We ran DFT-r2SCAN on an As substitutional on O (As_{O}) in alpha-Al₂O₃ (R3̄c) (q = +5, off-site relaxation to a geometry resembling As_i + neighboring vacancy) and found that its smallest eigenvalue of the on-site force-constant matrix of As is 6.5 eV/Å², its on-site force constant of As along the intermediate principal axis is 34.8 eV/Å² and its largest eigenvalue of the on-site force-constant matrix of As is 37.6 eV/Å².
We ran DFT-PBEsol on interstitial As in diamond cubic Si (Fd-3m) (charge +1) (remark: from a small supercell, whose images affect the defect strongly) and found that its smallest eigenvalue of the on-site force-constant matrix of As is 5.0 eV/Å², its on-site force constant of As along the intermediate principal axis is 8.7 eV/Å² and its largest eigenvalue of the on-site force-constant matrix of As is 13.1 eV/Å².
When As on Ga's site in zinc-blende GaP (F-43m) (neutral) is calculated with DFT-HSE06 (remark: from a small supercell, whose images affect the defect strongly; the force constants are rough), the isotropic on-site force constant of As is 9.4 eV/Å².
When As on Ga's site in β-Ga2O3 (C2/m) (octahedral Ga site, charge +2) is calculated with DFT-r2SCAN, the smallest eigenvalue of the on-site force-constant matrix of As is 28.5 eV/Å², the on-site force constant of As along the intermediate principal axis is 32.5 eV/Å² and the largest eigenvalue of the on-site force-constant matrix of As is 34.5 eV/Å².
We ran DFT-PBEsol on an As substitutional on Al (As_{Al}) in zinc-blende AlP (zero net charge) (remark: from a small supercell, whose images affect the defect strongly) and found that its isotropic on-site force constant of As is 9.0 eV/Å².
We ran DFT-r2SCAN on an As substitutional on Al (As_{Al}) in wurtzite AlN (P6₃mc) (charge state +2) and found that its smallest eigenvalue of the on-site force-constant matrix of As is 34.1 eV/Å², its on-site force constant of As along the intermediate principal axis is 36.3 eV/Å² and its largest eigenvalue of the on-site force-constant matrix of As is 36.3 eV/Å².
We ran DFT-HSE06 on As on P's site in zinc-blende BP (F-43m) (neutral) and found that its isotropic on-site force constant of As is 23.5 eV/Å².
When interstitial As in C (Fd-3m) (charge +1, 2 unpaired electrons) is calculated with DFT-HSE06 (remark: from a small supercell, whose images affect the defect strongly), the smallest eigenvalue of the on-site force-constant matrix of As is 46.5 eV/Å², the on-site force constant of As along the intermediate principal axis is 57.1 eV/Å² and the largest eigenvalue of the on-site force-constant matrix of As is 63.4 eV/Å².